* ordered AgAlS0.5Te1.5 (space group C2, #5): HSE theoretical electronic band gap 2.13 eV
* WRuNi2 (space group P4/mmm, #123), iridium incorporated on the ruthenium sublattice (IrRu), 1/8 substitution: GGA-PBEsol DOS within ~0.4 eV of EF 0.772 states/eV per atom
* WTi3C4 (space group I4/mmm, #139): GGA-PBEsol theoretical electronic band gap 0.00 eV
* MgC2 (space group P4_2/mnm, #136), titanium incorporated on the magnesium sublattice (TiMg), 1/16 substitution: HSE theoretical largest gap near EF 2.094 eV, theoretical energy gap between occupied and unoccupied states 1.126 eV, M_tot per cell 2 Bohr magnetons, largest local spin magnetic moment μ_spin 1.209 Bohr magnetons